First-principles data

Compound; System; Method; Remark; Result
thermal ALD of Mo on Mo(110) from MoOF4, then CH3CH(CH3)OH; doses: 10 Pa for 2 s then 100 Pa for 10 s, with 5 s purges; a mean-field microkinetic model on r²SCAN+rVV10//rev-vdW-DF2 (worse than guessing on published processes); "this model missed its lab check; saturation is unsure, as dense layers rebuild the surface; no growth of Mo, with solid MoO2 favoured; that may be false, as this functional puts deposition too far uphill"; net number of Mo atoms deposited per unit area per cycle at 100 °C 0.00 atoms/nm²
elementary step Si2H6* → SiH3SiH2* + H* on the Si-terminated (011) surface of MnP-type RhSi (axes b < a < c); -; harmonic transition-state theory on RPBE//rev-vdW-DF2; no saddle, as the path falls straight to the products; "log10 of the forward rate constant in s⁻¹ at 200 °C 12.2; log10 of the forward rate constant in s⁻¹ at 300 °C 12.3; log10 of the forward rate constant in s⁻¹ at 400 °C 12.4; common logarithm of the reaction probability per molecule striking the surface from the gas at 300 °C -5.7"
a free-standing (0001) film of 3 cation layers cut from wurtzite (P63mc) GaN; 2×2 cell, with 1 × (N³⁻ added on the positive face and N³⁻ taken off on the negative face) per 35 Å² cell; LDA on r²SCAN+rVV10 geometries; "not checked against measurements; unsure, as the film's gap is nearly or fully closed in r2SCAN+rVV10; rough, as the bare film leaves this phase"; surface charge-pair formation energy E_f with respect to the clean film (per pair, negative when favoured) 4.104 eV
Pt_2 on bare wz-ZnO(10-10); lowest total energy among the structures sampled, no cluster-surface reaction; r²SCAN+rVV10; this method missed its lab check; "energy gain per atom on clustering of isolated adatoms (positive if clustering is favorable) 0.62 eV; adatom detachment energy (one atom, final state an isolated adatom) 1.24 eV; energy per atom above the bulk-metal reference 2.40 eV; binding energy per atom relative to free atoms (positive = bound) 3.71 eV"
gas-phase DEA reaction SiCl3I + e⁻ → SiCl3⁻ + I; -; r²SCAN-D4//ωB97X-D3(BJ); not checked against measurements; minimum energy thermochemically required for the reaction at 0 K 0.27 eV
gaseous BiF4; name: bismuth tetrafluoride; ωB97M-V without VV10//ωB97X-D3(BJ); -; μ 0.15 D
gas-phase reaction PdCp(allyl) + H2 → Pd(allyl)H + CpH; -; ωB97M-V//PBE0-D3(BJ); not checked against measurements; "reaction enthalpy ΔH_r at T = 298 K 127.3 kJ/mol; ΔG (298 K, 1 bar) 108 kJ/mol; ΔG (500 K, 1 bar) 95 kJ/mol; ΔG (700 K, 1 bar) 83 kJ/mol"
the (20-23) twin boundary in WC-type WC; -; r²SCAN; -; maximum interstitial hole radius (hole center to nearest nucleus) 1.90 Å
Ge(100)-2×1 saturated with one OH and one H per dimer (OH groups aligned on one side of the row); gain peak (mostly the O-H stretch of OH bonded to Ge) in the infrared difference spectrum (after less before, reacting groups only, field normal to the surface, 20 cm-1 line width) of the step O-H* + SiMe3(NMe2) → O-SiMe3* + HNMe2, slab model with a cell area of 1.3 nm²; r²SCAN+rVV10; the product may have lower forms; harmonic vibrational frequency 3781 cm^-1
gaseous SnHBr⁺; doublet, cation of: bromohydridotin; ωB97X-D3(BJ); -; "harm. freq. (mode 1/3, ascending) 309 cm^-1; harm. freq. (mode 2/3, ascending) 451 cm^-1; harm. freq. (mode 3/3, ascending) 1695 cm^-1"
amorphous In-Ga-Zn-O (In:Ga:Zn = 1:3:2); "O atom (bonded to 1 In, 1 Ga and 2 Zn; 2.90 Å from the defect) at an O vacancy (charge 0; the missing O was bonded to 1 In, 1 Ga and 1 Zn; nearest metals Zn at 1.5 Å, Ga at 1.6 Å, In at 2.5 Å, Ga at 3.1 Å and Ga at 3.1 Å)"; HSE06 on r²SCAN geometries; "such values missed their lab check; a learned potential made the glass"; ¹⁷O quadrupole coupling constant (C_Q) -2.57 MHz
amorphous SiO2 with 4.1 OH per 100 Å² of surface; reaction O-H* + SiMe2(nBu)(NMe2) → O-SiMe2(nBu)* + HNMe2 (SiMe2(nBu)(NMe2) = butyl(dimethylamino)dimethylsilane), 1.45 nm² periodic slab model; rev-vdW-DF2//r²SCAN+rVV10; "not checked against measurements; one patch of a glass that a learned potential made; the gaseous product is hardly bound there; the slab has a lower form"; ΔE_r for forming the adsorbed products from the non-interacting reactants -1.20 eV
amorphous Ga-Zn oxide (Ga:Zn = 1:1); "Zn atom (neighbours O at 1.92, 1.96 and 1.97 Å; H at 1.68 and 1.78 Å; nearest metal Ga at 3.10 Å; 1.68 Å from the defect) at an O vacancy holding two H (charge +1; as two H on metals; the missing O was bonded to 2 Ga and 1 Zn; nearest metals Ga at 2.0 Å, Zn at 2.0 Å, Ga at 2.4 Å, Zn at 3.1 Å and Ga at 3.2 Å)"; r²SCAN; "a learned potential made the glass; the structure isn't a minimum in HSE06; this form is never the stable one in HSE06"; "local s spin magnetization inside the PAW sphere -0.008 electrons; on-site p spin magnetisation within the PAW radius 0.000 electrons; d component of the site-projected spin magnetisation (PAW sphere) 0.052 electrons"
RuOF2* → RuF2* + O* on Ru(0001); -; RPBE//rev-vdW-DF2; further bonds break past the saddle; "activation energy from the adsorbed reactant 0.36 eV; apparent activation barrier, referenced to the gas-phase reactant -2.56 eV"
amorphous Si3N4 with 4.3 NH2 and 4.3 NH per nm²; etch step (*N)3SiF + HF(g) + H2O(g) → (*N)2SiF2 + *NH + H2O(g) (HF breaking the Si-N back bond, with H2O as the proton's relay), reactant-state bonds at one Si centre: r(Si–F) = 1.59 Å, r(Si–N) = 1.73/1.76/1.78 Å, cell area = 1.16 nm²; transition-state theory on rev-vdW-DF2//r²SCAN+rVV10; "r2SCAN+rVV10 missed its lab check on barriers; its edge-sharing tetrahedra may be unusually reactive; one patch of a glass that a learned potential made; one site of one small amorphous model; the surface is metastable, as it has a lower form"; "base-10 logarithm of the forward rate constant in s⁻¹ at 25 °C, with the adsorbed state as the initial state -7.7; base-10 logarithm of the forward rate constant in s⁻¹ at 250 °C, with the adsorbed state as the initial state 1.2; base-10 logarithm of the forward rate constant in s⁻¹ at 600 °C, with the adsorbed state as the initial state 6.0"
zinc-blende Ge0.5Si0.5; Br incorporated on the Ge sublattice, single-mode RTA at T = 300 K, ordered approximant, net defect charge +1 e, 1×10²⁶ defects/m³, e-ph scattering omitted; HSE06 (partly with r²SCAN force constants) + T-matrix and Boltzmann transport; "the same calculation in r2SCAN missed its lab check on dopants that give free carriers; rough, as its electronic state depends on the k-points; the real, disordered material conducts heat much less well; rough, as an atom is too loosely held to be harmonic"; "ν at 50% cumulative κ_L 1.2 THz; phonon mean-free-path threshold below which 50% of heat conduction occurs 780 nm"